DFT results

Within G0W0 from r²SCAN, Cs2Zn3Nb2S9 in P1 is found to have a calculated smallest vertical QP gap minus fundamental QP gap (G₀W₀ without e–h interaction) of 0.00 eV. Within G0W0 from r²SCAN, K2ZrSiO5 in Pnma is found to have a calculated smallest vertical QP gap minus fundamental QP gap (G₀W₀ without e–h interaction) of 0.00 eV.